First-principles data

Crystal, Space group, System, Theory, Remark, Isotropic hyperfine constant a(²⁹Si) [MHz], ²⁹Si anisotropic hyperfine parameter b (with A∥ = a + 2b) [MHz]
alpha-quartz silica, -, "Pt at an interstitial site (Pt_{i}), charge +1, spin 1/2, about C2 symmetry, nucleus: Si with 4 O at 1.59 to 1.68 Å, 2.92 Å from the atom with the most spin, mean of 2 alike", HSE, the isotropic part lacks core polarization, 1.25, -0.46
diamond cubic silicon, No. 227, "C-Zn pair (C_{i}–Zn_{Si}), charge -1, spin 1/2, about C2v symmetry, nucleus: Si with 4 Si at 2.36 to 2.37 Å, 4.99 Å from the atom with the most spin, mean of 4 alike", HSE, "a lower, rearranged state exists; the isotropic part lacks core polarization", -8.15, -0.21
beta-Si3N4, P63/m, "O on N's site next to a vacancy of N, charge +1, spin 1/2, on the N site with 3 Si at a mean 1.73 Å and the N site with 3 Si at a mean 1.74 Å, about Cs symmetry, nucleus: Si with 2 N at 1.76 Å, with the most spin", r²SCAN on HSE06 geometries, this charge is never the stable one; the isotropic part lacks core polarization, 20.0, -31.3
4H-silicon carbide, No. 186, "B-B pair (B_{Si}–B_{C}), 4H polytype, charge -1, spin 1/2, on the hexagonal site of Si and the quasi-cubic site of C, about Cs symmetry, nucleus: Si with 4 C at 1.89 to 1.92 Å, 3.05 Å from the atom with the most spin", PBEsol on HSE06 geometries, the isotropic part lacks core polarization, -10.7, -2.63
zinc-blende SiGe, F-43m, "C on Si's site next to interstitial H, an ordered alloy, charge 0, spin 1/2, about C3v symmetry, nucleus: Si with 4 Ge at 2.39 to 2.40 Å, 5.81 Å from the atom with the most spin, mean of 3 alike", HSE, the isotropic part lacks core polarization, -27.4, -2.77